First-principles data

Crystal, Space group, Functional, Volume [Å³/atom]
yttrium scandium sulfide YSc3S6, "Cm, monoclinic", HSE06+D3(BJ), 21.3